First-principles data

Within DFT (LDA), ordered Co2NiAl2.5In0.5 (I4/mmm) (remark: doubtful: it includes the strain energy of another functional's geometry) is found to have a mixing energy relative to Co2NiAl3 and Co2NiIn3 in the P4/mmm structure of 38.91 meV atom⁻¹.